{"compound": "the gas-phase dissociative electron attachment e⁻ + BMe2(OtBu) → BMe2⁻ + OtBu", "method": "r2SCAN-D4//ωB97X-D3(BJ)", "remark": "not checked against measurements", "thermochemical threshold energy at 0 K [eV]": 5.57}
{"compound": "the gas-phase dissociative electron attachment e⁻ + InCl2(OCH2CF3) → InCl(OCH2CF3) + Cl⁻", "method": "ωB97M-V//ωB97X-D3(BJ)", "remark": "not checked against measurements", "thermochemical threshold energy at 0 K [eV]": 0.20}